{"compound": "SbTe", "space_group": "P-3m1", "method": "r2SCAN+rVV10", "elongation of the equilibrium morphology": 1, "flatness of the crystal's equilibrium form": 2.319, "area fraction of the dominant facet family in the Wulff shape [%]": 53, "weighted surface energy of the Wulff shape [J/m^2]": 0.29, "E_form (5 nm NP) [eV atom⁻¹]": -0.018}
{"compound": "FeCoB", "space_group": "Fmmm", "method": "DFT-r2SCAN", "elongation of the equilibrium morphology": 1.04, "flatness of the crystal's equilibrium form": 1.03, "weighted surface energy of the Wulff shape [J/m^2]": 2.63, "E_form (5 nm NP) [eV atom⁻¹]": -0.031, "sphericity of the equilibrium crystal shape": 0.96}
{"compound": "Ti2Ta2In", "space_group": "I4/mmm", "method": "DFT-r2SCAN", "elongation of the equilibrium morphology": 1, "flatness of the crystal's equilibrium form": 1.24, "area fraction of the dominant facet family in the Wulff shape [%]": 27, "weighted surface energy of the Wulff shape [J/m^2]": 1.99, "E_form (5 nm NP) [eV atom⁻¹]": 0.138, "sphericity of the equilibrium crystal shape": 0.94}
{"compound": "Tl2CdGeTe4", "space_group": "I-42m", "method": "r2SCAN+rVV10", "elongation of the equilibrium morphology": 1.67, "flatness of the crystal's equilibrium form": 1, "area fraction of the dominant facet family in the Wulff shape [%]": 26, "weighted surface energy of the Wulff shape [J/m^2]": 0.37, "E_form (5 nm NP) [eV atom⁻¹]": -0.234, "sphericity of the equilibrium crystal shape": 0.94}
{"compound": "Al2BiSb", "space_group": "I-42d", "method": "r2SCAN+rVV10", "elongation of the equilibrium morphology": 1.02, "flatness of the crystal's equilibrium form": 1, "area fraction of the dominant facet family in the Wulff shape [%]": 50, "weighted surface energy of the Wulff shape [J/m^2]": 0.69, "E_form (5 nm NP) [eV atom⁻¹]": 0.062, "sphericity of the equilibrium crystal shape": 0.94}
{"compound": "CuSn4S8", "space_group": "F-43m", "method": "r2SCAN+rVV10", "elongation of the equilibrium morphology": 1, "flatness of the crystal's equilibrium form": 1, "area fraction of the dominant facet family in the Wulff shape [%]": 100, "weighted surface energy of the Wulff shape [J/m^2]": 0.213, "E_form (5 nm NP) [eV atom⁻¹]": -0.447, "sphericity of the equilibrium crystal shape": 0.85}
{"compound": "LaBiSe", "space_group": "P4/nmm", "method": "r2SCAN+rVV10", "elongation of the equilibrium morphology": 1.11, "flatness of the crystal's equilibrium form": 1, "weighted surface energy of the Wulff shape [J/m^2]": 0.71, "E_form (5 nm NP) [eV atom⁻¹]": -1.512, "sphericity of the equilibrium crystal shape": 0.94}
{"compound": "ceria (ceric oxide)", "method": "DFT-r2SCAN", "elongation of the equilibrium morphology": 1, "flatness of the crystal's equilibrium form": 1, "weighted surface energy of the Wulff shape [J/m^2]": 0.864, "E_form (5 nm NP) [eV atom⁻¹]": -3.615, "sphericity of the equilibrium crystal shape": 0.85, "measured": "mean surface energy = 1.16 J/m² (surface enthalpy, anhydrous surface, averaged over facets, calorimetry on nanoparticles)"}
{"compound": "Y4TiN4", "space_group": "I4/m", "method": "DFT-r2SCAN", "elongation of the equilibrium morphology": 1, "flatness of the crystal's equilibrium form": 1.07, "area fraction of the dominant facet family in the Wulff shape [%]": 58, "weighted surface energy of the Wulff shape [J/m^2]": 1.13, "E_form (5 nm NP) [eV atom⁻¹]": -1.480, "sphericity of the equilibrium crystal shape": 0.87}
{"compound": "Ruddlesden-Popper Sr4Fe3O10", "method": "DFT-r2SCAN", "elongation of the equilibrium morphology": 1, "flatness of the crystal's equilibrium form": 1.47, "area fraction of the dominant facet family in the Wulff shape [%]": 44, "weighted surface energy of the Wulff shape [J/m^2]": 0.841, "E_form (5 nm NP) [eV atom⁻¹]": -2.297, "sphericity of the equilibrium crystal shape": 0.83}
{"compound": "LiHf3N4", "space_group": "I4/mmm", "method": "r2SCAN+rVV10", "elongation of the equilibrium morphology": 1.06, "flatness of the crystal's equilibrium form": 1, "weighted surface energy of the Wulff shape [J/m^2]": 1.69, "E_form (5 nm NP) [eV atom⁻¹]": -1.710, "sphericity of the equilibrium crystal shape": 0.81, "area fraction of {001} facets in the Wulff shape [%]": 29.3}
{"compound": "Sc2NpO6", "space_group": "P4_2/mnm", "method": "DFT-r2SCAN", "elongation of the equilibrium morphology": 1.25, "flatness of the crystal's equilibrium form": 1, "area fraction of the dominant facet family in the Wulff shape [%]": 34, "weighted surface energy of the Wulff shape [J/m^2]": 1.165, "E_form (5 nm NP) [eV atom⁻¹]": -3.384, "sphericity of the equilibrium crystal shape": 0.94}
{"compound": "TbCoSi", "space_group": "Pnma", "method": "DFT-r2SCAN", "elongation of the equilibrium morphology": 1.29, "flatness of the crystal's equilibrium form": 1.022, "area fraction of the dominant facet family in the Wulff shape [%]": 47, "weighted surface energy of the Wulff shape [J/m^2]": 1.38, "E_form (5 nm NP) [eV atom⁻¹]": -0.485, "sphericity of the equilibrium crystal shape": 0.91}
{"compound": "CaMg2Bi2", "space_group": "P-3m1", "method": "r2SCAN+rVV10", "elongation of the equilibrium morphology": 1.09, "flatness of the crystal's equilibrium form": 1, "area fraction of the dominant facet family in the Wulff shape [%]": 88, "weighted surface energy of the Wulff shape [J/m^2]": 0.533, "E_form (5 nm NP) [eV atom⁻¹]": -0.560, "sphericity of the equilibrium crystal shape": 0.84}
{"compound": "Ba3Pd4Bi4", "space_group": "Immm", "method": "r2SCAN+rVV10", "elongation of the equilibrium morphology": 1.12, "flatness of the crystal's equilibrium form": 1, "area fraction of the dominant facet family in the Wulff shape [%]": 29, "weighted surface energy of the Wulff shape [J/m^2]": 0.763, "E_form (5 nm NP) [eV atom⁻¹]": -0.595, "sphericity of the equilibrium crystal shape": 0.95}
{"compound": "monoclinic indium orthovanadate", "space_group": "C2/m", "method": "DFT-r2SCAN", "elongation of the equilibrium morphology": 1.56, "flatness of the crystal's equilibrium form": 1.03, "area fraction of the dominant facet family in the Wulff shape [%]": 75, "weighted surface energy of the Wulff shape [J/m^2]": 0.511, "E_form (5 nm NP) [eV atom⁻¹]": -2.190, "sphericity of the equilibrium crystal shape": 0.78}
{"compound": "Sc4Hf3O12", "space_group": "P-1", "method": "DFT-r2SCAN", "elongation of the equilibrium morphology": 1.03, "flatness of the crystal's equilibrium form": 1.15, "area fraction of the dominant facet family in the Wulff shape [%]": 25, "weighted surface energy of the Wulff shape [J/m^2]": 1.174, "E_form (5 nm NP) [eV atom⁻¹]": -3.698, "sphericity of the equilibrium crystal shape": 0.87}
{"compound": "La2N", "space_group": "R-3m", "method": "r2SCAN+D4", "elongation of the equilibrium morphology": 1, "flatness of the crystal's equilibrium form": 1.17, "area fraction of the dominant facet family in the Wulff shape [%]": 34, "weighted surface energy of the Wulff shape [J/m^2]": 0.81, "E_form (5 nm NP) [eV atom⁻¹]": -0.885, "sphericity of the equilibrium crystal shape": 0.96}
{"compound": "NiOsO4", "space_group": "Cmmm", "method": "DFT-r2SCAN", "remark": "with most of the surface rearranged", "elongation of the equilibrium morphology": 1.3, "flatness of the crystal's equilibrium form": 1.21, "area fraction of the dominant facet family in the Wulff shape [%]": 51, "weighted surface energy of the Wulff shape [J/m^2]": 0.915, "E_form (5 nm NP) [eV atom⁻¹]": -1.089, "sphericity of the equilibrium crystal shape": 0.88}
{"compound": "Dy6Co2Sn", "space_group": "Immm", "method": "r2SCAN+rVV10", "elongation of the equilibrium morphology": 1.06, "flatness of the crystal's equilibrium form": 1.066, "area fraction of the dominant facet family in the Wulff shape [%]": 15, "weighted surface energy of the Wulff shape [J/m^2]": 1.33, "sphericity of the equilibrium crystal shape": 0.97}
{"compound": "HfTaMn", "space_group": "Imma", "method": "DFT-r2SCAN", "elongation of the equilibrium morphology": 1.01, "flatness of the crystal's equilibrium form": 1.02, "weighted surface energy of the Wulff shape [J/m^2]": 2.324, "E_form (5 nm NP) [eV atom⁻¹]": 0.249, "sphericity of the equilibrium crystal shape": 0.97}
{"compound": "YFe10Si2", "space_group": "Immm", "method": "DFT-r2SCAN", "elongation of the equilibrium morphology": 1.01, "flatness of the crystal's equilibrium form": 1.03, "weighted surface energy of the Wulff shape [J/m^2]": 2.129, "E_form (5 nm NP) [eV atom⁻¹]": 0.023, "sphericity of the equilibrium crystal shape": 0.98}
{"compound": "Mg2ZnAs2", "space_group": "P3m1", "method": "r2SCAN+rVV10", "elongation of the equilibrium morphology": 1.07}
{"compound": "ordered In0.5Ga0.5Bi", "space_group": "I-42d", "method": "r2SCAN+rVV10", "elongation of the equilibrium morphology": 1, "flatness of the crystal's equilibrium form": 1.023, "area fraction of the dominant facet family in the Wulff shape [%]": 47, "weighted surface energy of the Wulff shape [J/m^2]": 0.48, "E_form (5 nm NP) [eV atom⁻¹]": 0.118, "sphericity of the equilibrium crystal shape": 0.94}